First-principles data

Calculations on cleavage through a sheet of Re on Co sites in the (111) plane of CoSi2 [Fm-3m] (fluorite-type structure, 2.05 Re per nm² or 1 per 4 primitive cells of the plane, neutral cell, cut between atomic planes 1.53 Å apart, with Si outermost on both sides) with PBEsol on rescaled r2SCAN geometries (remark: not checked against measurements) yield a change in relaxed ideal work of fracture per Re atom (energy at the new surface minus that in the bulk, negative if embrittling) of -0.57 eV, a relative change in relaxed cleavage energy compared with the pristine crystal of -5.5 % and a Griffith work of fracture after relaxation (both fracture surfaces together) of 3.23 J/m2.